Computed values

Formula; Symmetry; Case; Theory; Remark; V/N [Å3/atom]
Mn₂LaSi₂N; Cmmm, No. 65; -; PET-OMat-S (machine-learned potential); -; 14
Sc2CrPt9; P4/mmm; -; PET-OMat-S (machine-learned potential); -; 16
tungsten oxytetrabromide; I4, No. 79; biaxially strained by -1.5% in the (001) plane; rev-vdW-DF2; -; 25
LiAu₆Mn; C2/m, No. 12; -; MACE-MPA-0 (machine-learned potential); -; 17
CsCl-type AlPd; -; uniaxial [111] strain of -1%; MACE-MPA-0 (machine-learned potential); -; 14
Al₂PtCo; P2₁, No. 4; uniaxial [100] strain of -0.75%; HSE06; doubtful; 14
Mo₃CrV₈; C2/m, No. 12; biaxially strained by +0.5% in the (100) plane; PBEsol; -; 13
CuRb₂Po₂; Ibam, No. 72; biaxially strained by +1.5% in the (001) plane; PBEsol; -; 40